[ωB97M-V/C-PCM//B3LYP-D4] Si–Si bond scission by aqueous HF2⁻ in SiF3-Si(SiH3)(GeH3)2 (SiGe cluster model), 3 additional explicit water molecules, 1 M etchant, associative mechanism (remark: this method missed its lab check; the change with temperature is unreliable; a lower path may exist): log10 of the Eyring rate constant per bond (s⁻¹) at 80 °C and 1 M etchant = 6.5
[ωB97M-V/C-PCM//B3LYP-D4] aqueous-phase scission of the silicon–oxygen bond in Si(OH)3-OSiH3 (a molecular model for SiO2) by H3PO4, 6 additional explicit water molecules, 1 M etchant, associative mechanism (remark: this method missed its lab check; the change with temperature is unreliable): log10 of the Eyring rate constant per bond (s⁻¹) at 80 °C and 1 M etchant = 0.5, log10 of the Eyring rate constant per bond (s⁻¹) at 160 °C and 1 M etchant = 1.0
[r2SCAN-D4/SMD//B3LYP-D4] aqueous-phase scission of the hafnium–oxygen bond in Hf(OH)3-OHf(OH)3 (a molecular model for HfO2) by HF, explicit solvation by 4 further H2O, 1 mol dm⁻³ etchant, mechanism in which the metal first coordinates the new ligand (remark: this method missed its lab check; the change with temperature is unreliable; the metal has fewer neighbors than in many solids, so may react far more easily than its film; the metal may hold too few waters; ωB97M-V's barriers on metals are below measured ones; forms with a further bridge, which can be much lower, were left out): log10 of the Eyring rate constant per bond (s⁻¹) at 80 °C and 1 M etchant = 5.8
[ωB97M-V/C-PCM//B3LYP-D4] Si-N cleavage reaction in silicon nitride wet etching by aqueous HF2⁻ (model cluster Si(OH)3-NH2), 6 additional explicit water molecules, 1 M etchant, associative mechanism (remark: this method missed its lab check; the change with temperature is unreliable; ωB97M-V's Si-N barriers are far below those from measured etch rates): log10 of the Eyring rate constant per bond (s⁻¹) at 80 °C and 1 M etchant = 7.1
[LC-ωPBE-D3(BJ)/SMD//B3LYP-D4] wet-etch step in which aqueous F⁻ together with NH4⁺ breaks the Si-O bond of SiF3-OSiH3 (cluster model for SiO2), associative route in 1 M pre-associated etchant with 3 extra explicit solvent waters (remark: this method missed its lab check; the change with temperature is unreliable): log10 of the Eyring rate constant per bond (s⁻¹) at 80 °C and 1 M preassociated etchant = 7.6
[ωB97M-V/C-PCM//B3LYP-D4] the aqueous cleavage of the Ge-O bond of GeF3-OSi(OH)3 (a cluster model of a silicate of Ge) by H2O2 (keeping its O-O bond), 3 further explicit waters, etchant at 1 mol/L, associative path (remark: this method missed its lab check; the change with temperature is unreliable; counts from a minimum that may not be reached): log10 of the Eyring rate constant per bond (s⁻¹) at 80 °C and 1 M etchant = 5.6
[PBE0-D3(BJ)/SMD//B3LYP-D4] the aqueous cleavage of the Zn-O bond of Zn(OH)(H2O)2-OZn(OH)(H2O)2 (a cluster model of an oxide of In, Ga, Zn or Sn, such as IGZO or ITO) by H2SO4, 3 further explicit waters, etchant at 1 mol/L, its parts already together, a path on which the metal first binds the new group (remark: this method missed its lab check; the change with temperature is unreliable; the metal has fewer neighbors than in many solids, so may react far more easily than its film; the metal may hold too few waters; ωB97M-V's barriers on metals are below measured ones; forms with a further bridge, which can be much lower, were left out): log10 of the Eyring rate constant per bond (s⁻¹) at 80 °C and 1 M preassociated etchant = 8.7
[PBE0-D3(BJ)/SMD//B3LYP-D4] breaking of the silicon-hydrogen bond in Si(SiH3)(SnH3)(OH)-H (a molecular model of SiGeSn) by the F⁻ ion in water, 3 additional explicit water molecules, 1 M etchant, associative mechanism (remark: this method missed its lab check; the change with temperature is unreliable): log10 of the Eyring rate constant per bond (s⁻¹) at 80 °C and 1 M etchant = -0.5
[PBE0-D3(BJ)/SMD//B3LYP-D4] the aqueous oxidation of the Si-Ge bond of Si(OH)3-GeH3 (a cluster model of SiGe) by H2O2 with NH3, 3 further explicit waters, etchant at 1 mol/L, its parts already together, multistep oxidation (remark: this method missed its lab check; the change with temperature is unreliable; ωB97M-V's barriers for Ge and SiGe are far above those from measured etch rates): log10 of the Eyring rate constant per bond (s⁻¹) at 80 °C and 1 M preassociated etchant = 3.2
[LC-ωPBE-D3(BJ)/SMD//B3LYP-D4] hydrolytic cleavage by H3O⁺(aq) of the Si–O bond in Si(OH)3-OH, cluster-continuum, 1 added explicit waters, etchant at 1 M, addition–elimination via an adduct (remark: this method missed its lab check; the change with temperature is unreliable; with so few waters the barrier may be far off): log10 of the Eyring rate constant per bond (s⁻¹) at 80 °C and 1 M etchant = 2.9, log10 of the Eyring rate constant per bond (s⁻¹) at 160 °C and 1 M etchant = 3.3
[PBE0-D3(BJ)/SMD//B3LYP-D4] aqueous-phase scission of the germanium–oxygen bond in Ge(OGeH3)(OH)2-OGeH3 (a molecular model for GeO2) by H3PO4, 3 additional explicit water molecules, 1 M etchant, associative mechanism (remark: this method missed its lab check; the change with temperature is unreliable): log10 of the Eyring rate constant per bond (s⁻¹) at 80 °C and 1 M etchant = 6.5, log10 of the Eyring rate constant per bond (s⁻¹) at 160 °C and 1 M etchant = 5.6
[r2SCAN-D4/SMD//B3LYP-D4] F⁻-containing aqueous H2O2 oxidation of the Si-C bond of Si(OH)2F-CH3 (cluster model of a low-k dielectric organosilicate), 3 additional explicit water molecules, 1 M preassociated etchant, stepwise oxidation (remark: this method missed its lab check; the change with temperature is unreliable): log10 of the Eyring rate constant per bond (s⁻¹) at 80 °C and 1 M preassociated etchant = -1.7
[r2SCAN-D4/SMD//B3LYP-D4] reaction in which H2O2 in water oxidizes the silicon–germanium bond of the SiGe model cluster SiH2(GeH3)-GeH3, 6 more waters included explicitly, 1 mol dm⁻³ etchant, oxidation proceeds stepwise (remark: this method missed its lab check; the change with temperature is unreliable; ωB97M-V's barriers for Ge and SiGe are far above those from measured etch rates): log10 of the Eyring rate constant per bond (s⁻¹) at 80 °C and 1 M etchant = -0.2
[r2SCAN-D4/SMD//B3LYP-D4] Si–O bond cleavage in Si(OSiH3)(OH)2-OH (SiO2 cluster model) by HF with H3PO4 in aqueous solution, associative route in 1 M pre-associated etchant with 3 extra explicit solvent waters (remark: this method missed its lab check; the change with temperature is unreliable): log10 of the Eyring rate constant per bond (s⁻¹) at 80 °C and 1 M preassociated etchant = 4.2, log10 of the Eyring rate constant per bond (s⁻¹) at 160 °C and 1 M preassociated etchant = 3.6
[PBE0-D3(BJ)/SMD//B3LYP-D4] aqueous cleavage of the Al-O bond of Al(OH)2(H2O)-OSi(OH)3 (a cluster model of a silicate of Al) by water (helped by NH3), hydrolysis reaction, 3 additional explicit waters, etchant concentration 1 mol/L (remark: this method missed its lab check; the change with temperature is unreliable; the metal has fewer neighbors than in many solids, so may react far more easily than its film; the metal may hold too few waters; ωB97M-V's barriers on metals are below measured ones; forms with a further bridge, which can be much lower, were left out): log10 of the Eyring rate constant per bond (s⁻¹) at 80 °C and 1 M etchant = 1.9
[PBE0-D3(BJ)/SMD//B3LYP-D4] aqueous cleavage of the Si-C bond of SiF3-CH2SiH3 (a cluster model of SiC or SiCO) by HF with H3O⁺, associative route in 1 M pre-associated etchant with 3 extra explicit solvent waters (remark: this method missed its lab check; the change with temperature is unreliable): log10 of the Eyring rate constant per bond (s⁻¹) at 80 °C and 1 M preassociated etchant = -11.2
[LC-ωPBE-D3(BJ)/SMD//B3LYP-D4] cleavage of the Ge–Ge bond in GeH2(GeH3)-GeH3 (Ge cluster model) by HF in aqueous solution, 4 extra explicit H2O, [etchant] = 1 M, direct route, no adduct (remark: this method missed its lab check; the change with temperature is unreliable; a structure keeps a stray imaginary mode; ωB97M-V's barriers for Ge and SiGe are far above those from measured etch rates): log10 of the Eyring rate constant per bond (s⁻¹) at 80 °C and 1 M etchant = -12.5
[r2SCAN-D4/SMD//B3LYP-D4] aqueous-phase scission of the indium–nitrogen bond in In(OH)2(H2O)-NH2 (a molecular model for InN) by HBr, explicit solvation by 3 extra waters, 1 molar etchant in preassociated form, bond from metal to entering group formed first (remark: this method missed its lab check; the change with temperature is unreliable; the metal has fewer neighbors than in many solids, so may react far more easily than its film; the metal may hold too few waters; ωB97M-V's barriers on metals are below measured ones): log10 of the Eyring rate constant per bond (s⁻¹) at 80 °C and 1 M preassociated etchant = 5.6
[ωB97M-V/C-PCM//B3LYP-D4] aqueous cleavage of the Si-O bond of Si(OH)3-OH by water (helped by NH4⁺), 3 additional explicit water molecules, 1 M etchant, associative mechanism (remark: this method missed its lab check; the change with temperature is unreliable): log10 of the Eyring rate constant per bond (s⁻¹) at 80 °C and 1 M etchant = -4.0
[LC-ωPBE-D3(BJ)/SMD//B3LYP-D4] cleavage of the Ge–O bond by HF in water for the Ge(OH)F2-OSiH3 cluster model of oxidized SiGe, 3 additional explicit water molecules, 1 M etchant, associative mechanism (remark: this method missed its lab check; the change with temperature is unreliable; another path, with a much lower barrier, may be taken instead): log10 of the Eyring rate constant per bond (s⁻¹) at 80 °C and 1 M etchant = 7.1
[PBE0-D3(BJ)/SMD//B3LYP-D4] aqueous cleavage of the Si-O bond of Si(OH)-O at a corner of the cube Si8O12, whose other corners bear H (a cluster model of SiO2) by HF, 3 additional explicit water molecules, 1 M etchant, associative mechanism (remark: this method missed its lab check; the change with temperature is unreliable): log10 of the Eyring rate constant per bond (s⁻¹) at 80 °C and 1 M etchant = 1.8
[PBE0-D3(BJ)/SMD//B3LYP-D4] aqueous cleavage of the Hf-O bond of Hf(OH)3-OY(OH)2(H2O) (a cluster model of doped or mixed HfO2) by F⁻, explicit solvation by 3 further H2O, 1 mol dm⁻³ etchant, mechanism in which the metal first coordinates the new ligand (remark: this method missed its lab check; the change with temperature is unreliable; the metal has fewer neighbors than in many solids, so may react far more easily than its film; the metal may hold too few waters; ωB97M-V's barriers on metals are below measured ones; forms with a further bridge, which can be much lower, were left out): log10 of the Eyring rate constant per bond (s⁻¹) at 80 °C and 1 M etchant = 6.8
[DLPNO-CCSD(T)/CBS//B3LYP-D4 plus ωB97M-V/SMD solvation] Ge–Si bond oxidation in GeH2F-SiH3 (SiGe model cluster) by aqueous HO2⁻, 3 more waters included explicitly, 1 mol dm⁻³ etchant, oxidation proceeds stepwise (remark: this method missed its lab check; the change with temperature is unreliable; counts from a minimum that may not be reached; ωB97M-V's barriers for Ge and SiGe are far above those from measured etch rates): log10 of the Eyring rate constant per bond (s⁻¹) at 80 °C and 1 M etchant = 7.9
[r2SCAN-D4/SMD//B3LYP-D4] the aqueous cleavage of the Si-O bond of Si(OH)3-OSiH3 (a cluster model of SiO2) by HF2⁻, 6 further explicit waters, etchant at 1 mol/L, associative path (remark: this method missed its lab check; the change with temperature is unreliable): log10 of the Eyring rate constant per bond (s⁻¹) at 80 °C and 1 M etchant = 4.4
[PBE0-D3(BJ)/SMD//B3LYP-D4] breaking in water of the zirconium–oxygen bond of Zr(OH)3-OZr(OH)3, a cluster mimicking ZrO2, by NH2OH binding through its own oxygen, explicit solvation by 3 further H2O, 1 mol dm⁻³ etchant, mechanism in which the metal first coordinates the new ligand (remark: this method missed its lab check; the change with temperature is unreliable; the metal has fewer neighbors than in many solids, so may react far more easily than its film; the metal may hold too few waters; ωB97M-V's barriers on metals are below measured ones; forms with a further bridge, which can be much lower, were left out): log10 of the Eyring rate constant per bond (s⁻¹) at 80 °C and 1 M etchant = 6.2
[r2SCAN-D4/SMD//B3LYP-D4] the aqueous cleavage of the Si-Si bond of Si(OH)3-SiH2CH3 (a cluster model of carbon-doped silicon) by water, 3 further explicit waters, in pure water, associative path (remark: this method missed its lab check; the change with temperature is unreliable): log10(k_Eyring/s⁻¹) per bond at 80 °C in pure water = -5.7, log10(k_Eyring/s⁻¹) per bond at 160 °C in pure water = -4.0
[LC-ωPBE-D3(BJ)/SMD//B3LYP-D4] Si–O bond-breaking reaction of the OH⁻ anion with the titanium silicate cluster Si(OH)3-OTi(OH)3 in water, 3 additional explicit water molecules, 1 M etchant, associative mechanism (remark: this method missed its lab check; the change with temperature is unreliable; the metal has fewer neighbors than in many solids, so may react far more easily than its film; the metal may hold too few waters; forms with a further bridge, which can be much lower, were left out): log10 of the Eyring rate constant per bond (s⁻¹) at 80 °C and 1 M etchant = 3.2
[ωB97M-V/C-PCM//B3LYP-D4] the aqueous cleavage of the Si-H bond of Si(SiH3)2(OH)-H (a cluster model of silicon) by HF2⁻ with NH4⁺, 3 further explicit waters, etchant at 1 mol/L, its parts already together, associative path (remark: this method missed its lab check; the change with temperature is unreliable): log10 of the Eyring rate constant per bond (s⁻¹) at 80 °C and 1 M preassociated etchant = 0.0
[r2SCAN-D4/SMD//B3LYP-D4] aqueous-phase reaction of H3PO4, aided by H3O⁺, with the silicon nitride model compound SiH(OH)2-NHSiH3 to break the Si–N bond, associative route in 1 M pre-associated etchant with 3 extra explicit solvent waters (remark: this method missed its lab check; the change with temperature is unreliable; ωB97M-V's Si-N barriers are far below those from measured etch rates): log10 of the Eyring rate constant per bond (s⁻¹) at 80 °C and 1 M preassociated etchant = 8.6, log10 of the Eyring rate constant per bond (s⁻¹) at 160 °C and 1 M preassociated etchant = 7.6
[LC-ωPBE-D3(BJ)/SMD//B3LYP-D4] Ge–Si bond cleavage in GeH2F-SiH3 (a cluster model of SiGe) by HF2⁻ in aqueous solution, 3 additional explicit water molecules, 1 M etchant, associative mechanism (remark: this method missed its lab check; the change with temperature is unreliable; rough, as its top isn't a saddle; ωB97M-V's barriers for Ge and SiGe are far above those from measured etch rates): log10 of the Eyring rate constant per bond (s⁻¹) at 80 °C and 1 M etchant = -13.3
[PBE0-D3(BJ)/SMD//B3LYP-D4] the aqueous cleavage of the Si-H bond of SiH(SiH3)(OH)-H (a cluster model of silicon) by water, 3 further explicit waters, in pure water, associative path (remark: this method missed its lab check; the change with temperature is unreliable): log10(k_Eyring/s⁻¹) per bond at 80 °C in pure water = -2.0, log10(k_Eyring/s⁻¹) per bond at 160 °C in pure water = -0.8
[r2SCAN-D4/SMD//B3LYP-D4] the aqueous oxidation of the Ge-Ge bond of Ge(GeH3)(OH)F-GeH3 (a cluster model of germanium) by HO2⁻, 3 further explicit waters, etchant at 1 mol/L, multistep oxidation (remark: this method missed its lab check; the change with temperature is unreliable; ωB97M-V's barriers for Ge and SiGe are far above those from measured etch rates): log10 of the Eyring rate constant per bond (s⁻¹) at 80 °C and 1 M etchant = 8.8